otherwise H-terminated Si(001)-2×1, band of the rock of SiH3 bonded to Ge (2 modes per cell) at the reacting site after the step Si2H6(g) → SiH3* + SiH3* (at neighbouring atoms of two dimers in one row (bare Si and bare Ge)), lateral cell size 2.4 nm²; r2SCAN+rVV10 (remark: the product may have lower forms); harmonic band position averaged over modes with intensities as weights: 509 1/cm; harmonic vibrational frequency upon H-to-D isotopic substitution: 381 1/cm
α-cristobalite SiO2(101) surface with 4.9 single silanol groups per nm², band of the O-H stretch of OH bonded to Si (2 modes per cell) at the reacting site before the step O-H* + HfCp(NMe2)3 → O-Hf(C5H5)(NMe2)2* + HNMe2, lateral cell size 1.6 nm²; GGA-PBEsol (remark: such values missed their lab check in r2SCAN+rVV10); harmonic band position averaged over modes with intensities as weights: 3589 1/cm